{"compound": "distorted, bare (100) slab of cubic TaN", "system": "surface Ta atom (bonded to 5 N, and to F of the adsorbate; 0.5 Å below the adsorbate-free surface's top heavy atom; one of 2 alike) beside reacted CF2 (split into C (on N and Ta) and 2 × F (on Ta)), at a coverage of 0.65/nm²", "method": "RPBE ΔSCF on r2SCAN+rVV10 geometries", "remark": "its lab check passed, but had no case like this; the thin slab distorts; the surface is metastable, as it has a lower form; the slab is probably too thin, so it may be 0.4 eV off; other products may be lower", "ΔE_B(Ta 4f7/2) relative to the substrate line [eV]": 0.25}